GaRuCoGe (F-43m) was studied in DFT-r2SCAN, where its elastic tensor component C11 equals 273 GPa, its elastic tensor component C12 equals 158 GPa and its elastic tensor component C44 equals 43.1 GPa.